Computed values

Calculations on a neutral vacancy on the carbon sublattice (V<sub>C</sub>) (site 3 of 3) in C1 Ge1 Si2 (Pmm2, No. 25) (32-atom cell) with DFT-PBEsol yield a density of states within about 0.4 eV of the Fermi energy of 0.189 states/eV per atom.